1. CuCo₂AuSn₂ (P-3m1): PET-OMat-S (machine-learned potential) G_VRH 24.91 GPa, Young's modulus (Voigt–Reuss–Hill average) 70.29 GPa, elastic modulus C11 206.4 GPa, elastic modulus C12 117.1 GPa, elastic modulus C13 84.29 GPa, elastic modulus C33 201.8 GPa
2. AgCuCl₂ (R3m): PET-OMAD-S (machine-learned potential) G_VRH 5.90 GPa, Young's modulus (Voigt–Reuss–Hill average) 16.99 GPa, elastic modulus C11 48.48 GPa, elastic modulus C12 37.39 GPa, elastic modulus C13 46.73 GPa, elastic modulus C33 88.02 GPa